Simulation summary

[r²SCAN on HSE06 geometries] GaN (gallium(III) nitride), Zn(Ga)-Fe(Ga), charge -1, spin 5/2, about Cs symmetry, nucleus: Ga with 4 N at 1.91 to 1.96 Å, 3.16 Å from the atom with the most spin, mean of 2 alike: ⁶⁹Ga quadrupole coupling constant = -9.38 MHz, N↑ − N↓ in the atom's Voronoi cell = 0.015 electrons